Simulation summary

[r2SCAN+rVV10] a shorted capacitor of wurtzite GaN (0001) between VO2-ended SrVO3(001) electrodes, 8 cation planes thick, cubic perovskite SrVO3 strained to fit the film, abrupt single-domain model (remark: not checked against measurements; an electrode reconstructed; a band edge is near the Fermi level in r2SCAN+rVV10, so carriers may spill into the film): normalized out-of-plane polarization P/P_bulk in the middle of the film = 97 %
[r2SCAN+rVV10] shorted metal-ferroelectric-metal structure of Pca2_1 Hf0.5Zr0.5O2(001) with O-terminated RuO2(100) as top and bottom electrodes, 8 cation planes thick, ordered alloy, rutile RuO2 strained to fit the film, abrupt single-domain model, polarization counted from cubic fluorite, with 1 O removed for each outermost cation at its top interface, polarized away from the top interface (remark: not checked against measurements; an electrode reconstructed): normalized out-of-plane polarization P/P_bulk in the middle of the film = 94 %
[r2SCAN+rVV10] a shorted capacitor of wurtzite Ga0.67Sc0.33N (0001) between C-ended TiC(111) electrodes, 8 cation planes thick, ordered alloy with zigzag chains of the rarer cation, rock-salt TiC strained to fit the film, single domain (remark: not checked against measurements; the electrode is strained by up to 6.3%; an electrode reconstructed; an interface reacted): normalized out-of-plane polarization P/P_bulk in the middle of the film = 101 %
[r2SCAN+rVV10] wurtzite Al0.67Sc0.33N(0001) capacitor with short-circuited Pt(111) electrodes, 8 cation planes thick, ordered alloy with zigzag chains of the rarer cation, fcc Pt strained to fit the film, abrupt single-domain model, with 1 N removed and 1 O added for each outermost cation at its top interface, polarized away from the top interface (remark: not checked against measurements): normalized out-of-plane polarization P/P_bulk in the middle of the film = 103 %